Simulation summary

Compound & Symmetry & Case & Functional & Remark & Surface energy per unit area [J/m^2] \\
\hline
β-indium(II) selenide (0001) surface & - & - & r²SCAN & - & 0.03 \\
S2 Sb3 Te2 (20$\bar{1}$) surface & C2/m & - & r2SCAN+rVV10 & perhaps lowered by a distortion & 0.19 \\
P1 Ra2 (0001) surface & R$\bar{3}$m & - & r2SCAN+D4 & - & 0.23 \\
Al2 Ga1 Mg1 (111) surface & P4/mmm & - & r²SCAN & - & 0.72 \\
Tl2WO6 & P2/c & (013) surface & r²SCAN & - & 0.53 \\
F4 K1 Li1 Mg11 O10 (0001) surface & P$\bar{3}$m1 & - & r²SCAN & - & 0.43 \\
V3Ga2N & P4132 & (221) surface & r²SCAN & - & 1.92 \\
Bi10 Br10 O9 Pd1 (001) surface & P$\bar{4}$ & - & r2SCAN+rVV10 & - & 0.17 \\